Calculated properties

We ran DFT-LDA on a two-dimensional structure of Mo3S3SeTe2 [Cm, #8] (1 monolayer) (remark: doubtful) and found that its conduction band minimum below the vacuum level is 3.8 eV.

When Sn_{Ga} (site 5 of 7) in Ga7P3As3Sb [R3m, #160] (1-in-21 replacement) is calculated with r²SCAN, the substitution energy E_sub is 1.6 eV.

When Sr_{Ca}^{0} in SrCa2TeO6 [R-3, #148] (40-site supercell) is calculated with HSE, the theoretical largest energy gap near the Fermi level is 5.200 eV and the theoretical electronic gap between occupied and empty levels is 5.200 eV.

We ran r²SCAN on a Sc3RuRh2Ga3(10-10) slab [P-62m, #189] (film thickness 12.6 Å) and found that its E_surf is 1.7 J/m².

When Nb_{Si} in β-Y2Si2O7 [C2/m, #12] (1-in-6 replacement) is calculated with TM (remark: doubtful: it includes the strain energy of another functional's geometry), the substitution energy E_sub is 2.7 eV.

We ran MACE-MPA-0 (machine-learned potential) on TiCoCu2 [P4/mmm, #123] and found that its atomic volume is 12 Å³ per atom.

When LaCoAl [C2/m, #12] is calculated with WC, the theoretical Eg is 0.0 eV.

We ran GGA-PBEsol on Ni substituting for Co in MgLaCoAl2 [P4/mmm] (1 in 8) and found that its density of states N(E) averaged over approximately EF ± 0.4 eV is 0.438 states/eV per atom.

When Sn_{Ag}^{0} in Au9Ag2Sn [P4/mmm, #123] (24-site supercell) is calculated with r²SCAN, the mean outward displacement of first-shell atoms from the defect site is 0.029 Å and the max. displacement of host atoms is 0.053 Å.

When the (010) surface of ZnInGeAs3 [Cm] (6.1 Å film) is calculated with GGA-PBEsol, the conduction band minimum below the vacuum level is 4.8 eV.

We ran GGA-PBEsol on Fe10Si [C2/m, #12] (remark: without LO-TO splitting) and found that its highest phonon wavenumber at q = 0 (without LO–TO splitting) is 356 cm⁻¹.

When Li2FeCoO4 [Imm2, #44] is calculated with PET-OMat-S (machine-learned potential), the atomic volume is 9 Å³ per atom.

We ran r2SCAN+rVV10 on a two-dimensional structure of ScInS3 [P21/m, #11] (2-layer stack) and found that its electron effective mass is 0.70 mₑ.

We ran r²SCAN on Sb substituting for Bi in Sc4BiTe2Se [P2/m] (1 in 4) and found that its a-axis lattice constant is 7.134 Å, its unit-cell edge length b is 4.096 Å, its c lattice constant is 7.121 Å, its mean distance between the dopant and its 6 nearest neighbours is 2.856 Å and its lattice volume change on a per-atom basis is -0.422 %.

When the (010) surface of BiVO4 [Pbcn] (11.9 Å film) is calculated with GGA-PBEsol, the ionisation energy is 7.4 eV.

We ran HSE on a BaSe3(001) slab [Cmcm, #63] (film thickness 8.8 Å) and found that its conduction band minimum below the vacuum level is 3.4 eV.

When VW4Sn [Amm2] is calculated with r²SCAN, the formation energy per atom is 0.3 eV per atom.

We ran r2SCAN+rVV10 on V_{W}^{0} (next to 6 Se) in W3Se2Te4 [P-6m2, #187] (36-site supercell) (remark: doubtful: the moment doesn't fit the electron count, so bands are partly filled on this k-mesh) and found that its total magnetic moment per cell is 1.826 μ_B and its maximum site-projected spin moment is 0.280 μ_B.

When Si substituting for Cr in TiCr2 [Fd-3m] (1 in 16) is calculated with r²SCAN, the density of states N(E) averaged over approximately EF ± 0.4 eV is 0.769 states/eV per atom.

We ran SG4 on a MgY5Sc4(101) slab [P4/mmm, #123] (film thickness 10.2 Å) and found that its density of states N(E) averaged over approximately EF ± 0.2 eV is 1.777 states/eV per atom.

We ran optB88-vdW on Sb_{Se} (site 5 of 6) in TaW3S2Se6 [Pm, #6] (1-in-12 replacement) and found that its density of states N(E) averaged over approximately EF ± 0.4 eV is 0.473 states/eV per atom.

We ran HSE on Ti2MoGe2 [P4/mbm] and found that its theoretical Eg is 0.0 eV.

When Re_{In} in delafossite CuInO2 [R-3m, #166] (1-in-7 replacement) is calculated with HSE (remark: doubtful: it includes the strain energy of another functional's geometry), the substitution energy E_sub is 2.7 eV.

We ran GGA-PBEsol on V_{N}^{0} (next to 4 Y and 2 Zr) in Y5Zr3N8 [R-3m, #166] (32-atom host supercell, chemical potentials taken from the elemental phases) and found that its formation enthalpy is 4.0 eV.

When a TaRu2Fe(110) slab [Fm-3m, #225] (film thickness 4.3 Å) is calculated with GGA-PBEsol, the theoretical Eg is 0.0 eV.

We ran GGA-PBEsol on Ru5Ni2Pt [Cm, #8] and found that its atomic volume is 13 Å³ per atom.

We ran r²SCAN on the (110) surface of Pd5Zn4Al [P4/mmm] (8.8 Å film) (remark: doubtful) and found that its density of states N(E) averaged over approximately EF ± 0.2 eV is 0.287 states/eV per atom.

When Ti3Nb2Ru6Al [Pmm2, #25] is calculated with HSEsol (remark: doubtful: the average over energy may be far from the value at the Fermi level itself, and can even change the other way), the density of states N(E) averaged over approximately EF ± 0.4 eV is 0.242 states/eV per atom.

When a Zr2ZnIn(110) slab [P4/mmm, #123] (film thickness 6.4 Å) is calculated with r²SCAN, the E_surf is 1.5 J/m².

When Pt_{Zr} in scheelite-type ZrSiO4 (1-in-4 replacement) is calculated with HSE, the a-axis lattice constant is 4.697 Å, the c lattice constant is 10.72 Å, the mean distance between the dopant and its 8 nearest neighbours is 2.255 Å and the lattice volume change on a per-atom basis is 0.757 %.

When ordered Cs0.75Rb0.25F2 [Immm, #71] is calculated with PET-MAD-S 1.6 (machine-learned potential), the Hill shear modulus is 10.25 GPa, the Young's modulus (Voigt–Reuss–Hill average) is 25.79 GPa, the energy of mixing ΔE_mix (reference states: CsF2 and RbF2, both in space group I4/mmm) is 3.626 meV per atom, the Hill-averaged Poisson ratio is 0.258, the polycrystalline P-wave velocity is 2.764 km/s and the shear sound speed (polycrystalline) is 1.578 km/s.

We ran PET-OMAD-S (machine-learned potential) on ordered Mg3Pd4Sb0.5As0.5 [P2/m, #10] and found that its incompressibility is 109 GPa.